At the HSE06 level, hexagonal WRh3 (P63/mmc) shows a formation enthalpy of -0.4 eV per atom.